AgMn₂InTe₄ (I-42m) | HSE06 | lattice parameter along the a axis 6.467 angstrom | c lattice constant 12.72 angstrom | crystal density 5.260 g/cm^3 | mean nearest-neighbour distance 2.773 angstrom | smallest first-neighbour distance of indium 2.805 angstrom | longest In–neighbour distance in the first coordination sphere 2.805 angstrom
BaSrAl₂Ga₂O₈ (P-3) | r²SCAN | lattice parameter along the a axis 5.324 angstrom | c lattice constant 8.015 angstrom | crystal density 4.612 g/cm^3 | mean nearest-neighbour distance 1.909 angstrom | smallest first-neighbour distance of oxygen 1.741 angstrom | longest O–neighbour distance in the first coordination sphere 1.842 angstrom
Y₂Ni₂Te (P-6m2), biaxially strained by -1% in the (0001) plane | r²SCAN | lattice parameter along the a axis 3.984 angstrom | c lattice constant 7.991 angstrom | crystal density 6.392 g/cm^3 | mean nearest-neighbour distance 2.727 angstrom | smallest first-neighbour distance of tellurium 3.161 angstrom | longest Te–neighbour distance in the first coordination sphere 3.161 angstrom
TiSeTe (P-3m1) | rVV10 | lattice parameter along the a axis 3.694 angstrom | c lattice constant 12.71 angstrom | crystal density 5.625 g/cm^3 | mean nearest-neighbour distance 2.695 angstrom; vs expt.: TiSeTe (CdI2 type, P-3m1): density = 5.79 g/cm³ (X-ray diffraction)
Ba3P2O2Se6 (P-3m1) | r²SCAN | lattice parameter along the a axis 7.276 angstrom | c lattice constant 7.984 angstrom | crystal density 4.445 g/cm^3 | mean nearest-neighbour distance 2.138 angstrom | smallest first-neighbour distance of oxygen 1.515 angstrom | longest O–neighbour distance in the first coordination sphere 1.515 angstrom
Cs3Au3P2 (R-3m) | HSE06 | lattice parameter along the a axis 6.743 angstrom | c lattice constant 20.36 angstrom | crystal density 6.534 g/cm^3 | mean nearest-neighbour distance 2.868 angstrom | smallest first-neighbour distance of gold 2.387 angstrom | longest Au–neighbour distance in the first coordination sphere 2.387 angstrom
GaAl5N6 (P3m1) | r²SCAN | lattice parameter along the a axis 3.104 angstrom | c lattice constant 15.21 angstrom | crystal density 3.776 g/cm^3 | mean nearest-neighbour distance 1.893 angstrom | smallest first-neighbour distance of nitrogen 1.880 angstrom | longest N–neighbour distance in the first coordination sphere 1.960 angstrom
A15 V₃Ge | r²SCAN | lattice parameter along the a axis 4.736 angstrom | crystal density 7.046 g/cm^3 | mean nearest-neighbour distance 2.438 angstrom | smallest first-neighbour distance of vanadium 2.368 angstrom | longest V–neighbour distance in the first coordination sphere 2.900 angstrom; vs expt.: a = 4.77 Å (A15)